Compound  System  Theory  Remark  Result
slab model of the orthorhombic Pca21 Hf0.5Zr0.5O2 (011) surface (free-standing, 8 cation layers)  polarization along the c axis, alternating Hf/Zr layers, coverage of 3 HCl per 37 Å² on each surface  r2SCAN+rVV10  not checked against measurements; it may have no barrier to the lower form; only metastable  average metal–chlorine bond distance for Cl bonded to 3 cations at the negatively poled surface 2.78 Å; average Bader charge of 3-fold cation-coordinated chlorine at the negatively polarized surface -0.69 e
molybdenum vacancy near the interface of amorphous SiO2 on monolayer MoS2  3.1 Å into the monolayer MoS2 from interface 2, at a site bonded to 6 S, Fermi level at the VBM of monolayer MoS2, against bcc Mo  r2SCAN+rVV10  one site in one model; the carrier is trapped on other atoms nearby; not checked against measurements  formation energy of the defect with charge q = -1 8.23 eV
non-crystalline Ga-Zn oxide of metal composition Ga:Zn = 5:1  Ga atom (bonded to 4 O; 2.09 Å from the defect) at an O vacancy with one H 4.0 Å away (charge +1; as H on metal; the missing O was bonded to 3 Ga; the metals nearest to the vacant site are Ga at 1.7 Å, Ga at 2.1 Å, Ga at 2.4 Å, Ga at 3.0 Å and Ga at 3.4 Å)  r²SCAN  not checked against measurements; a learned potential made the glass; includes a lasting rearrangement of the glass; without the cell's charged background, about 0.2 eV higher per unit of positive charge; with the core hole its sign may differ  initial-state Ga 1s binding energy relative to the average for gallium in the defect-free film 0.71 eV; change in the atom's initial-state Ga 1s binding energy on introducing the defect 0.89 eV
Cu(CF3C(O)CC(CF3)O)(hfac) adsorbed on Al/Cu-terminated η2-CuAl(001) (axes b < c < a)  hfac: hexafluoroacetylacetonate  rev-vdW-DF2  some starts fell apart, so it may be short-lived  net Bader charge of the adsorbate -3.76 e; work function shift on adsorption at 1 adsorbate per 1.48 nm² 1.30 eV; highest harmonic vibrational frequency of the adsorbate 3100 cm⁻¹
the aqueous cleavage of the W-O bond of WO2(OH)-OWO2OH (a cluster model of WO3) by Cl⁻  3 further explicit waters, etchant at 1 mol/L, a path on which the metal first binds the new group  ωB97M-V/SMD//B3LYP-D4  this method missed its lab check; rough, as its top isn't a saddle; the metal has fewer neighbors than in many solids, so may react far more easily than its film; the metal may hold too few waters; ωB97M-V's barriers on metals are below measured ones; forms with a further bridge, which can be much lower, were left out  ΔG‡(25 °C, largest rise from reactants or any earlier minimum) 43.0 kJ/mol; lg(k/s⁻¹) per bond from Eyring theory at 25 °C and c(etchant) = 1 mol/L 5.3
Ru(10-10) with a terrace F coverage of 1.1 nm⁻²  etch step *RuO2 + *F → RuO2F(g) (the Ru is an adatom, and takes F from the terrace), lateral cell area of 0.92 nm²  RPBE//r2SCAN+rVV10  not checked against measurements; its electronic state is in doubt; r2SCAN+rVV10's magnetism here may be an artefact; the open-shell product is less sure  overall activation barrier including product desorption (maximum energy increase from any state to a subsequent one) 4.83 eV
chlorinated rutile TiO2(110), with 2.6 terminal Cl and 2.6 bridging Cl per nm²  surface Ti atom (bonded to 5 O, and to O of the adsorbate; 2.7 Å below the adsorbate-free surface's top heavy atom; one of 2 alike) beside intact adsorbed RuO4, surface coverage 0.87 nm⁻²  r2SCAN ΔSCF on r2SCAN+rVV10 geometries  its lab check passed, but had no case like this; the substrate's Ti line converged slowly; less sure for a transition metal in a compound  Ti 2p3/2 BE shift from the substrate line (initial-state part only) -0.27 eV
heavily Ta-doped α-Ga2O3 (R-3c), [Ta] = 6.5×10²⁰ cm⁻³ (1.56% of Ga sites)  neutral dopant array, unrelaxed cell (undoped r2SCAN lattice), site symmetry 1, SOC off  TASK on r2SCAN geometries  the same calculation in HSE06 missed its lab check; another form is close in energy, and other methods may prefer it; dopant states pin the Fermi level, so the carrier count is an estimate  m_opt,∥c (undoped host, RBA, matched electron concentration) 0.390 m_e; in-plane (⊥ c) electron optical mass for the rigid-band host at equal carrier concentration 0.372 m_e